DFT results

A Zn atom (bonded to 5 O; to 4 O without the defect; 3.47 Å from the defect) at an O vacancy holding one H (charge -1; as H on metal; the missing O was bonded to 2 In and 2 Zn; nearest metals Zn at 1.9 Å, In at 2.0 Å, In at 2.5 Å, Zn at 2.8 Å and In at 3.5 Å) in a-InGaZnO4 (cooling rate 270 K/ps) was studied in HSE06 on r2SCAN geometries (remark: such values missed their lab check; a learned potential made the glass; metals trap two of the electrons, and in HSE06 such forms are almost never as stable as charge +1; includes a lasting rearrangement of the glass), where its C_Q (e²qQ/h) of ⁶⁷Zn equals 22.7 MHz.